## CsBeAsO4(010) (#33), top layer O, then Cs, O and Be
r²SCAN results
shift of the outer O atoms toward the vacuum, relative to the slab midplane: -0.17 Å

## RbMnF4·H2O (C2/c), (101) surface, ending in Rb over FH
r²SCAN+U results
shift of the outer Rb atoms toward the vacuum, relative to the slab midplane: -0.16 Å